Computed values

crystal	case	theory	remark	Ti 2p3/2 CLS relative to the substrate component [eV]	Ti 2p3/2 core-level shift excluding final-state screening, relative to the same line of the substrate [eV]	ΔBE_final(Ti 2p3/2) vs. substrate peak [eV]
(111)-oriented TiN with O on every N site of the next growth layer and H attached to one of every three such O atoms	surface Ti atom (bonded to 3 O, and to 2 Cl of the adsorbate; 1.0 Å above the adsorbate-free surface's top heavy atom) beside reacted Cl2 (split into 2 × Cl (on Ti)), coverage 1.08 per nm²	r²SCAN ΔSCF on r²SCAN+rVV10 geometries	its lab check passed, but had no case like this; an idealized termination; other products may be lower	1.34	1.61	-0.27